Task: estimate the r²SCAN result for Mn2CrSbO6 (space group P21/c).
Answer: theoretical density 5.96 g/cc, E_compound − E_competing phases 83 meV per atom and E_coh 4.87 eV/atom

Q: What does r2SCAN, from the optical spectrum give for U2Co3Si (space group P63/mmc, #194)?
A: The intraband plasma frequency is 2.96 eV.

Q: What does r²SCAN give for a (113) slab of Ga2SiTe (space group P-4m2, #115)?
A: The E_surf is 0.7 J/m².

Q: What does r²SCAN give for Ru3Ir7 (space group C2/m, #12)?
A: The bulk elastic modulus is 368 GPa.

Q: What does r²SCAN give for a (103) slab of MnCo2Ga3 (space group P4/mmm, #123)?
A: The E_surf is 1.4 J/m².

Task: estimate the r²SCAN result for Sr2SiS4 (space group P21, #4).
Answer: shear modulus of elasticity 19 GPa and Young's modulus of elasticity 49 GPa

Task: estimate the r2SCAN+rVV10 result for a (110) slab of PbGeTe2 (space group Pm, #6).
Answer: E_surf 0.3 J/m²

Task: estimate the r2SCAN+rVV10 result for BaSrCaWO6 (space group Cm, #8).
Answer: atomic volume 14 Å^3/atom

Task: estimate the r²SCAN result for Sc5GeTe4 (space group R-3m, #166).
Answer: calculated band gap 0.0 eV

Q: What does r²SCAN give for a (211) slab of YCu4Si2 (space group P42/mnm, #136)?
A: The E_surf is 1.4 J/m².

Q: What does AMSET without the carriers' screening of phonons (r2SCAN's bands fitted to HSE06's, with spin-orbit coupling) give for BiInS3 (space group P21/m)?
A: The POP share of the total electron scattering rate at 600 K (pure crystal) is 98 %, the best-to-worst-axis S²σ ratio at 600 K from AMSET, at the electron concentration that maximizes the best-axis S²σ is 12.5, the peak n-type thermoelectric power factor S²σ at 600 K along the most favorable axis, from AMSET is 6.3 μW/(cm K²), the σ (AMSET, ne = 10¹⁹ cm⁻³, T = 600 K) is 26 S/cm and the electron mobility at n = 10¹⁹ cm⁻³ and 600 K (AMSET) is 16 cm²/(V s).

Q: What does r²SCAN give for LiTi4N5 (space group C2/m)?
A: The atomic volume is 9 Å^3/atom.

Task: estimate the an index that was given by hand result for ZnSnBiSb (space group R3m, #160) (gap: HSE06, wavelength: 193, period: 100, width: 30, height: 150) (remark: with an index that was given by hand).
Answer: extinction ratio of the wire grid at 193 nm 20.2 dB, transmission of the wire grid at 193 nm 29 %, thin-film refractive index (n) at λ = 193 nm 1.64 and film k at 193 nm 2.04

Q: What does r2SCAN with independent particles and r2SCAN's gap give for Zn2GeO4 (space group R-3, #148) (gap: own, wavelength: 589, thickness: 500)?
A: The polarization anisotropy of the absorption onset is 0.02 eV, the absorption coefficient at 589 nm is 0.00 per μm, the theoretical maximum solar cell efficiency for a film 500 nm thick is 7.0 % and the ion-clamped dielectric constant within the independent-particle approximation (IPA) is 3.33.

Q: What does r²SCAN give for CaNi2Al (space group Pmma)?
A: The bulk elastic modulus is 70 GPa.

Task: estimate the r²SCAN result for InV2O5 (space group Cmcm).
Answer: shear modulus of elasticity 65 GPa and Young's modulus of elasticity 173 GPa

Q: What does r2SCAN+U give for Bi2NiO6 (space group P312, #149)?
A: The theoretical density is 8.17 g/cc and the E_compound − E_competing phases is 92 meV per atom.

Task: estimate the r²SCAN result for rock-salt TiC (spin-orbit: if heavy).
Answer: ωln 49.7 meV and λep⟨(ħω)²⟩ in r²SCAN, including any correction for spin–orbit coupling 688 meV²

Q: What does HSE give for BiAl2Se4 (space group P4/nnc, #126)?
A: The calculated band gap is 3.0 eV.

Q: What does perturbation theory for the dielectric response (r2SCAN) give for CuMg2InSe4 (space group I-42m, #121)?
A: The high-frequency dielectric constant ε∞ used in the polaron model is 6.37.

Q: What does r²SCAN give for the (061) surface of Sc2InO (space group Cmcm)?
A: The E_vac − EF is 3.3 eV.

Q: What does r²SCAN give for AgAl3 (space group Pmmn, #59)?
A: The √⟨v_F²⟩ is 12.06 10⁵ m/s, the ωp,a is 7.93 eV, the ωp,b is 9.38 eV and the c-axis plasma frequency is 6.47 eV.

Q: What does r2SCAN+rVV10 give for NdYBr3 (space group C2/m)?
A: The atomic volume is 31 Å^3/atom.

Q: What does r²SCAN give for alpha-Bi2O3 (space group P21/c)?
A: The formation enthalpy is -1.3 eV/atom.
As measured, it has a formation enthalpy of -574 kJ/mol (monoclinic, 298 K).